HSE06 run on cubic BN in F-43m, (C(N) + Vac(N)) complex, charge -1, spin 1/2, about Cs symmetry, nucleus: B with 4 N at 1.55 to 1.56 Å, 2.52 Å from the atom with the most spin, mean of 2 alike finished: e²qQ/h for ¹¹B = -0.10 MHz, net unpaired spin inside the atomic Voronoi polyhedron = 0.011 electrons, s-orbital spin population in the atom's PAW sphere = 0.002 electrons, p-projected spin magnetization within the atom's PAW sphere = 0.006 electrons